CoNiO2 in Fd-3m; DFT (PBE) (remark: doubtful); V/N 8.9 Å³/atom
Hf2ZrNbO8 in Pmm2, under biaxial strain of -1% in the (001) plane; PET-OMAD-S (machine-learned potential); E(ε) − E(0) 4.044 meV/atom; mean biaxial stress (tension positive) -6.027 GPa
ordered In0.5Ga0.5S in P4/mmm; PW91; heat of formation -0.48 eV per atom
Co3Ni3Cu2 in Pmm2, under biaxial strain of -1% in the (100) plane; DFT (PBEsol); net magnetic moment μ 0.80 μ_B/atom
Ca2ZrTaO6 in P4/mmm; r2SCAN meta-GGA; mass density 5.580 g/cm^3; average nearest-neighbor distance 2.179 Å; cell length a 4.052 Å; lattice parameter c 8.127 Å; ⟨dNN⟩ (Ca site, 12-fold coordination) 2.868 Å
TiSiGe in C2/m; DFT-LDA; V/N 14.5 Å³/atom
B2AsN in P-4m2; DFT (PBEsol) (remark: without LO-TO splitting); top zone-centre optical mode 835 cm⁻¹
Hf2ZrGe3N8 in P1; DFT (PBE) (remark: doubtful: it includes the strain energy of another functional's geometry); heat of formation -0.72 eV per atom
AgAl3 in C2/m, P-1 starting geometry; DFT (PBE); minimum distance from Ag to any other atom 2.856 Å
sphalerite (zinc sulfide), +1% [110] uniaxial strain; DFT (PBE); calculated min. direct gap 1.971 eV [measured: unstrained ZnS (β, F-43m): band gap = 3.6 eV (0 K)]
Cu3In2AlO6 in C2/m, under biaxial strain of +1.5% in the (010) plane; MACE-MPA-0 (machine-learned potential); V/N 13.2 Å³/atom
GaAl3P2Sb2 in P-4m2, (001) biaxial strain, ε∥ = +3%, ε⊥ = 0; SevenNet-l3i5 (machine-learned potential); E(ε) − E(0) 17.31 meV/atom; mean biaxial stress (tension positive) 3.466 GPa